[r2SCAN+rVV10] orthorhombic Sr2Si5N8 (space group Pnma): volumetric mass density = 3.93 g/cm^3, signed distance to the hull of all other phases (positive above) = -52 meV atom⁻¹, cohesive energy (E_coh) = 5.88 eV/atom
[r²SCAN] rhombohedral Li-Pd-Be compound Li2Pd2Be (space group R-3m): volumetric mass density = 6.36 g/cm^3, signed distance to the hull of all other phases (positive above) = 75 meV atom⁻¹, cohesive energy (E_coh) = 3.41 eV/atom, Fermi-level density of states = 0.29 per eV per atom
[r2SCAN+rVV10] monoclinic beryllium difluoride (space group C2/m): volumetric mass density = 1.73 g/cm^3, signed distance to the hull of all other phases (positive above) = 28 meV atom⁻¹, cohesive energy (E_coh) = 5.38 eV/atom [observed: BeF2 (amorphous): density 1.986 g/cm³ (298 K); BeF2 (phase not stated): cohesive energy 359.4 kcal/mol, or 5.195 eV per atom]
[r2SCAN+U] cubic sodium dysprosium copper oxide NaDyCu6O8 (space group Pm-3): volumetric mass density = 6.79 g/cm^3, signed distance to the hull of all other phases (positive above) = 12 meV atom⁻¹